We ran PBEsol on RuIr2Co2 (space group R-3m) and found that its net magnetic moment μ is 0.53 μ_B/atom.
We ran r2SCAN on a (100) film of Fe2Pt2Ni5 (about 12 Å thick (on the ordered crystal's own axes)) and found that its net magnetic moment μ is 1.19 μ_B/atom.
When a (11-20) film of ScMoC2 (about 8 Å thick (on the ordered crystal's own axes), with Hf for the outermost Sc) is calculated with PBEsol, the net magnetic moment μ is 0.07 μ_B/atom.
We ran r2SCAN+D3(BJ)-ATM on F3 In1 V1 (space group C2/m, No. 12) and found that its net magnetic moment μ is 0.50 μ_B/atom.
When Fe1 H3 Na1(11-20) (space group P6_3/mmc, No. 194) (slab thickness = 7.5 Å) is calculated with PBEsol, the net magnetic moment μ is 0.34 μ_B/atom.
We ran r2SCAN+D3(BJ) on Mo1 S8 Ta1 V2 (space group Imm2, No. 44) and found that its net magnetic moment μ is 0.17 μ_B/atom.
When I1 Te1 V1 (space group P2_1/m, No. 11) is calculated with LDA, the net magnetic moment μ is 0.67 μ_B/atom.
When Fe2Co3Pt2 (space group C2/m) is calculated with LDA, the net magnetic moment μ is 1.54 μ_B/atom.
When Ag1 Au3 Cr2 Pd2 (space group Fmmm, No. 69) is calculated with r2SCAN, the net magnetic moment μ is 1.07 μ_B/atom.
When Br4 Cl2 Ir1 K2(110) (space group C2/m, No. 12) (slab thickness = 11.5 Å) is calculated with PBEsol, the net magnetic moment μ is 0.11 μ_B/atom.
When Fe1 Ni1(001) (space group I4_1/amd, No. 141) (slab thickness = 12.4 Å) is calculated with BEEF-vdW, the net magnetic moment μ is 1.73 μ_B/atom.
We ran HSE06 on the (100) surface of NiGaO3 (space group R-3) (8.2 Å film) and found that its net magnetic moment μ is 0.20 μ_B/atom.
We ran HSE06 on Co1 Ir2 Sc3 (space group Cmmm, No. 65) and found that its net magnetic moment μ is 0.04 μ_B/atom.
When Mn2AuC (space group R-3m) is calculated with BEEF-vdW, the net magnetic moment μ is 1.22 μ_B/atom.
We ran HSE06 on Mn1 Pd1 Te4 (space group C2/m, No. 12) and found that its net magnetic moment μ is 0.55 μ_B/atom.
When Cr1 Ge2 Li1 O6(001) (space group C2/c, No. 15) (slab thickness = 5.1 Å) is calculated with HSE06, the net magnetic moment μ is 0.30 μ_B/atom.
We ran PBEsol on the (110) surface of Fe2CoPtB2 (space group Fmm2) (3.7 Å film) and found that its net magnetic moment μ is 1.02 μ_B/atom.
When Co2 Rh6 Ru1 (space group Immm, No. 71) is calculated with r2SCAN, the net magnetic moment μ is 0.39 μ_B/atom.
When a (010) thin film of Fe1 Pd5 (approximately 11 Å thick, with Ni on the outermost Pd sites) is calculated with r2SCAN, the net magnetic moment μ is 0.97 μ_B/atom.
When F6 K1 Mn2 Rb1 (space group I-42m, No. 121) is calculated with DD-RSH-CAM (remark: not the ground state), the net magnetic moment μ is 1.00 μ_B/atom.
When MnAu2Ag (space group I-4m2) is calculated with TASK, the net magnetic moment μ is 1.15 μ_B/atom.
When Au1 Mn2 N1 (space group R-3m, No. 166) is calculated with HISS, the net magnetic moment μ is 1.91 μ_B/atom.
We ran r2SCAN on a (100) film of LaCoNiP2 (about 8 Å thick) and found that its net magnetic moment μ is 0.14 μ_B/atom.
When Pd5 V2 (space group C2/c, No. 15) is calculated with r2SCAN, the net magnetic moment μ is 0.45 μ_B/atom.